Calculated properties

Formula  Case  Method  Remark  Core-level Ru 3d5/2 binding-energy shift (relative to the substrate's own line) [eV]
clean (110)-oriented RuAl surface  surface Ru atom (bonded to 6 Al and 4 Ru, and to Al of the adsorbate; level with the adsorbate-free surface's top heavy atom) beside reacted AlCl3 (split into AlCl2 (on Ru) and Cl (on Al and Ru)), θ = 1.00 nm⁻²  RPBE ΔSCF on r²SCAN+rVV10 geometries  its lab check passed, but had no case like this; other products may be lower  0.05